DFT results

- NiSi$_2$ in Fm$\bar{3}$m, suspended (111)-oriented film, 0.62 nm in thickness,, 6 atomic layers thick, terminated on each side by Si 0.78 Å above the next Ni plane before relaxation, ordered top-side Cl adsorption at 8×10¹⁴ atoms/cm², [10$\bar{1}$] transport at 300 K: RPBE on rescaled r²SCAN geometries (remark: not checked against measurements; for the clean film: a slightly lower magnetic state may exist) ratio to the clean film's ballistic conductance (along the same crystal direction) 0.980
- amorphous Ga-Zn oxide (Ga:Zn = 1:1), O atom (bonded to 3 Ga at 1.84 to 2.01 Å), defect-free, quenched sample 2: r²SCAN (remark: such values missed their lab check; a learned potential made the glass) quadrupole coupling C_Q of ¹⁷O 5.96 MHz, field-gradient asymmetry η 0.24
- gaseous TaCl4(NEt2)⁻, doublet, anion of: tetrachloro(diethylamido)tantalum: ωB97X-D3(BJ) highest Hirshfeld spin population on one Cl atom 0.06, Hirshfeld spin population on the diethylamido ligand 0.07
- ALD surface step Mo(CO)6* + O* → Mo(CO)5* + CO2* on Mo(110) with 4.6 nm⁻² of preadsorbed O, supercell area of 1.75 nm²: RPBE//rev-vdW-DF2 (remark: the barrier may be too high, as the path starts above the reactants' lowest state) activation barrier from the separately adsorbed reactants 2.08 eV
- near-interface N dangling bond back-bonded to two Si and one Ga for Si$_3$N$_4$ on polar GaN faces, 1.3 Å into the amorphous Si3N4 from interface 1, the Ga face, (0001), of GaN against Si3N4, total charge 0, reaction: N-H + H′2 → N-H′ + HH′: r²SCAN+rVV10 + transition-state theory with a kT/h prefactor (remark: one path at one site in one model; an end point may not be fully relaxed; more than one step, with one saddle converged; not checked against measurements) log10 of the zero-point-corrected forward rate per second (at 125 °C) -0.1, log10 of the zero-point-corrected forward rate per second (at 400 °C) 5.4
- (101)-oriented alpha-cristobalite SiO$_2$ with 4.9 surface NH$_2$ sites per nm², band of the skeletal bend at N bonded to two C and Hf (mixed with the skeletal bend at Hf bonded to five N; the lower in wavenumber of 2 such; one mode per cell) at the reacting site after the step N-H* + Hf(NEtMe)4 → N-Hf(NEtMe)3* + HNEtMe, cell covering 1.6 square nanometres: r²SCAN+rVV10 (remark: such values missed their lab check in r2SCAN+rVV10; one of several forms of this termination; the product may have lower forms; less sure, as it couples to atoms that were held) harmonic wavenumber 345 cm-1, harmonic wavenumber with D in place of H 303 cm-1
- 4H-SiC, oxygen interstitial defect next to a missing silicon atom, 4H polytype, charge +1, spin 1/2, on the hexagonal site of Si, about Cs symmetry, nucleus: Si with 4 C at 1.84 to 1.89 Å, 1.84 Å from the atom with the most spin, mean of 3 alike: r²SCAN on HSE06 geometries (remark: a lower, rearranged state exists; the isotropic part lacks core polarization) isotropic ²⁹Si hyperfine coupling a 31.9 MHz, axial ²⁹Si hyperfine coupling b (A∥ = a + 2b) 0.64 MHz
- Rh adlayer on the mixed Al/Rh-terminated RhAl(110) surface, 1.01 nm² of surface per periodic cell: rev-vdW-DF2 (remark: not checked against measurements; lies above a mixture of thinner and denser layers in rev-vdW-DF2) mean formation energy per adsorbate (4.0 per nm², against Rh(s)) 0.86 eV, mean formation energy per adsorbate (5.9 per nm², against Rh(s)) 0.79 eV, mean formation energy per adsorbate (7.9 per nm², against Rh(s)) 0.62 eV, mean formation energy per adsorbate (9.9 per nm², against Rh(s)) 0.53 eV, mean formation energy per adsorbate (11.9 per nm², against Rh(s)) 0.44 eV, mean formation energy per adsorbate (13.8 per nm², against Rh(s)) 0.34 eV
- amorphous multicomponent oxide with In, Ga and Zn cations in a mole ratio of 5:1:6, O atom (bonded to 2 In and 1 Zn at 1.94 to 2.20 Å), pristine structure from quench run 1: LAK on r²SCAN geometries (remark: such values missed their lab check; a learned potential made the glass; the sign means little, as η is near 1) quadrupole coupling C_Q of ¹⁷O 3.16 MHz
- dissociative electron attachment to gas-phase V(NH$_2$)$_2$ forming NH$_2$⁻ and V(NH$_2$): PBE0-D3(BJ)//ωB97X-D3(BJ) (remark: not checked against measurements) thermochemical threshold energy at 0 K 3.05 eV
- regular O site near the interface between amorphous In$_2$O$_3$ and amorphous HfO$_2$ on top of it, 5.5 Å into the amorphous HfO2 from interface 2, total charge +1, reaction: O-H → H on another O, sought towards the channel's middle: r²SCAN + transition-state theory with a kT/h prefactor (remark: one path at one site in one model; the reactants have a lower arrangement; not checked against measurements) log10 of the zero-point-corrected forward rate per second (at 125 °C) 10.7, log10 of the zero-point-corrected forward rate per second (at 400 °C) 11.8
- reaction Co(acac)3(g) + 3 Al(CH3)2Cl(g) → CoAl(s) + 1/2 AlCl3(g) + 3/2 AlCl(g) + 21/4 C2H4(g) + 6 CO(g) + 9/2 CH4(g), acac: acetylacetonate: ωB97M-V with measured sublimation enthalpies and rev-vdW-DF2's formation energy of the solid (remark: this method missed its lab check) reaction enthalpy at 298 K 7.38 eV
- O interstitial in amorphous Ga$_2$O$_3$, charge 0, as a peroxide ion, with O bonded to Ga at 1.93 Å, Ga at 1.95 Å, and O bonded to Ga at 1.93 Å: r²SCAN (remark: a learned potential made the glass) O-O bond length 1.498 Å, highest harmonic wavenumber of the defect's atoms, with the host held 852 cm-1, mean Bader charge of that O -0.71 e
- θ-Al$_2$O$_3$ in C2/m, nitrogen on the oxygen site, lowest-energy structure taken separately for each charge: HSE (remark: the supercell may bias an open shell's anisotropy; its two charges lie on unlike sites or axes; not checked against measurements) transition level above the valence band top at a hydrostatic volume change of -1.5% (0/-1) 2.677 eV, transition level above the valence band top at a hydrostatic volume change of +1.5% (0/-1) 2.638 eV, transition level above the valence band top at -2% biaxial strain in the (001) plane (0/-1) 2.672 eV, transition level above the valence band top at +2% biaxial strain in the (001) plane (0/-1) 2.679 eV, transition level above the valence band top at -1% strain under uniaxial stress along [100] (0/-1) 2.660 eV, transition level above the valence band top at +1% strain under uniaxial stress along [100] (0/-1) 2.657 eV
- noncentrosymmetric orthorhombic Pca2₁ polymorph of Hf$_{0.5}$Zr$_{0.5}$O$_2$, (111)-oriented film at -2% epitaxial strain, biaxial, one Hf$_{16}$Zr$_{16}$O$_{64}$ special quasirandom structure, uniform switching through the Pbcm phase, oxygen ions passing through the cation planes: r²SCAN+rVV10 (remark: this method missed its lab check; real films switch at far lower fields) intrinsic coercive field from the path's steepest slope (forward) 14.6 MV/cm, intrinsic coercive field from the path's steepest slope (backward) 14.6 MV/cm
- the reaction AlI* → Al* + I* on Al-terminated θ-CuAl2(001): optB88-vdW//rev-vdW-DF2 (remark: the same calculation in rev-vdW-DF2 missed its lab check) activation barrier from the adsorbed reactant 0.05 eV, energy of the transition state relative to the gas-phase reactant -1.81 eV
- gaseous W(CO)5(OH2): PBE0-D3(BJ) dipole moment 6.09 D, HOMO energy -6.35 eV, calculated HOMO-LUMO gap 3.90 eV, zero-point energy 175.5 kJ/mol, standard entropy at 298 K 510 J/(mol K), harmonic wavenumber of the strongest infrared band 2051 cm-1
- amorphous WO$_3$ with 4.1 OH/nm² (model of the native oxide on W), reaction MoO2Cl2 → MoO2Cl* + Cl*, cell footprint 1.46 nm²: optB88-vdW//r²SCAN+rVV10 (remark: r2SCAN+rVV10 missed its lab check on barriers; one patch of a glass that a learned potential made; the saddle may be that of another motion) activation barrier (from the adsorbed state) 0.26 eV, transition-state energy (relative to the separated reactants) -0.50 eV
- β-Si$_3$N$_4$(0001) with surface densities of 6.0 nm⁻² for OH and 6.0 nm⁻² for NH, band of the O-H stretch of hydrogen-bonded OH bonded to Si (9 modes per cell), cell covering 1.5 square nanometres: r²SCAN+rVV10 mean length of the stretching bonds 0.971 Å, Cartesian force constant between the bond's two atoms (along the bond) 44.1 eV/Å², hydrogen-bond length from H to N 2.00 Å
- 3L MoSe$_2$ (AbA/BcB/CbC), sites labeled bottom to top, uppercase for anions and lowercase for cations: r²SCAN+rVV10 (remark: not checked against measurements) interlayer binding energy (per interface) 21.77 meV/Å², electrostatic potential step (vacuum above minus below) -49.3 mV, out-of-plane 2D polarization (positive upward) -0.437 pC/m
- PtAl in P2$_1$3, free-standing [111] NW (diameter 1.46 nm), wire stoichiometry Al$_{49}$Pt$_{49}$, 98 atoms in the 1D unit cell, temperature 300 K, axial current flow: r²SCAN (remark: not checked against measurements; the k-mesh may miscount a channel) ballistic conductance 6.64 G₀, ballistic conductance per cross-sectional area 0.306 ×10¹⁵ S/m², ratio to the bulk's ballistic conductance per area 1.52, ratio to the bulk's conductivity (at the same constant relaxation time) 0.795
- CH$_2$NH$_2$(a) → CH$_2$(a) + NH$_2$(a) on the ruthenium (0001) surface: harmonic transition-state theory on optB88-vdW//rev-vdW-DF2 (remark: the same calculation in rev-vdW-DF2 missed its lab check on barriers) log10 of the forward rate constant in s⁻¹ (200 °C) 3.2, log10 of the forward rate constant in s⁻¹ (300 °C) 5.2, log10 of the forward rate constant in s⁻¹ (400 °C) 6.6, log10 of the backward rate constant in s⁻¹ (300 °C, per site at unit coverages) 0.4
- S substituting for Co at the coincidence interface of Si-terminated CoSi2(111) with Ru(0001), area per solute 0.86 nm², surface cell ratio 7:13, relative rotation 5.2°, residual Ru strain 2% / 2%: GGA-PBEsol (remark: not checked against measurements; an idealized interface, with no sites tried inside the Ru) segregation energy from a substitutional site in bulk CoSi2 (negative if bound) (most stable site) -0.35 eV
- Si$_2$Cl$_6$(a) → SiCl$_2$SiCl$_3$(a) + Cl(a) on NiSi(111)-Ni/Si: harmonic transition-state theory on rev-vdW-DF2 (remark: this method missed its lab check on barriers) log10 of the forward rate constant in s⁻¹ (200 °C) 8.0, log10 of the forward rate constant in s⁻¹ (300 °C) 8.8, log10 of the forward rate constant in s⁻¹ (400 °C) 9.3, log10 of the backward rate constant in s⁻¹ (300 °C, per site at unit coverages) -5.3, log10 of the reaction probability per collision from the gas (300 °C) -3.9